Simulation summary

Sc3Ir2Cu (Cmmm) by HSE12 -> computed band gap 0.00 eV
ordered ZnS0.4Se0.6 (Imm2) by r²SCAN -> lattice constant a 3.927 Å, lattice constant b 19.64 Å, lattice constant c 5.552 Å, density 4.870 g/cm³, mean distance to the nearest neighbour 2.371 Å, shortest distance from S to its first shell of neighbours 2.333 Å
SrCaSi (P4_2/mmc) by SevenNet-0 (machine-learned potential) -> lowest optical phonon at the zone centre (negative if imaginary) 57.67 cm⁻¹
Mo2Ru (P-3m1) by r²SCAN -> density 10.78 g/cm³, mean distance to the nearest neighbour 2.647 Å, lattice constant a 4.379 Å, lattice constant c 5.434 Å, mean distance from the Mo site to its 8 nearest neighbours 2.691 Å
Zr4InSnN2 (P-6m2) by PET-OMat-S (machine-learned potential) -> volume 17.6 Å³/atom
HfZrS3Te (Cm), +0.75% biaxial strain in the (100) plane by rVV10 (remark: doubtful: the gap is so narrow that the bands may be crossed or inverted) -> computed band gap 0.03 eV
Hf3Sn2S5Se5 (P3m1) by r2SCAN+D3(BJ) -> volume 24.1 Å³/atom
BaNi2P2 (I4/mmm), +3.6% biaxial strain in (001), no Poisson relaxation by CHGNet 0.3.0 (machine-learned potential) -> lowest optical phonon at the zone centre (negative if imaginary) 23.08 cm⁻¹
CoMn7 (Fm-3m) by PET-OMat-S (machine-learned potential) (remark: without LO-TO splitting) -> top optical phonon 278 cm-1
CdAlAsSe (R3m) by r²SCAN -> density 4.794 g/cm³, mean distance to the nearest neighbour 2.483 Å, lattice constant a 4.121 Å, lattice constant c 20.73 Å, mean distance from the Al site to its 4 nearest neighbours 2.471 Å
BaZnIn3 (I4mm) by r²SCAN -> density of states within about 0.2 eV of the Fermi level 0.341 states/eV per atom, Drude plasma energy (mean over directions) 4.920 eV, Drude plasma energy (in the basal plane) 5.351 eV, resistivity times mean free path, ρλ (mean over directions) 17.94 10⁻¹⁶ Ω m², resistivity times mean free path, ρλ (in the basal plane) 15.77 10⁻¹⁶ Ω m²
Sr3S2Se (P-3m1) by r²SCAN -> elastic Debye temperature 313.8 K